Compound	System	Theory	Remark	Minimum E_seg with respect to an equivalent bulk RuAl site (negative if bound) [eV]
Al occupying the Ru sublattice at the Σ9 (221)[1-10] symmetric tilt boundary of CsCl-structured RuAl	1.25 solute atoms/nm²	RPBE	not checked against measurements	-0.72